melt-quenched amorphous InGaZnO4 (quench rate 270 K/ps), O atom (bonded to 2 Ga and 1 Zn; 2.70 Å from the defect) at an O vacancy holding one H (charge +1; as H on metal; the missing O was bonded to 1 In, 1 Ga and 2 Zn; nearest metals Ga at 1.9 Å, In at 2.2 Å, Zn at 2.3 Å, Zn at 2.5 Å and Zn at 3.6 Å) by r²SCAN (remark: such values missed their lab check; a learned potential made the glass; includes a lasting rearrangement of the glass) => C_Q(¹⁷O) 4.91 MHz, EFG asymmetry parameter η 0.11